Computed values

At the PBEsol on rescaled r2SCAN geometries level, C diffusing interstitially in NiSi (Pnma) (remark: not checked against measurements; one hop wasn't confirmed by a DFT saddle, so a barrier may be higher; reaching this path from the most stable site may cost more) shows a migration energy Em along [100] excluding zero-point energy of 0.93 eV and an activation energy for migration parallel to [100] including r2SCAN zero-point energy of 0.90 eV.